Simulation summary

A P_S center in MnS₄Yb₂ (space group I4₁/amd) (1/16 substitution) was studied in SCAN+rVV10 (remark: 4f moments left out), where its density of states within about 0.4 eV of the Fermi level equals 0.131 states/eV per atom, its spin polarisation near the Fermi level equals 95.00 %, its net spin moment of the cell equals 19 μB and its largest spin moment on one atom equals 4.353 μB.
Within r2SCAN+rVV10, Ni6SiS2 (space group I4mm) is found to have a density of states within about 0.4 eV of the Fermi level of 0.609 states/eV per atom.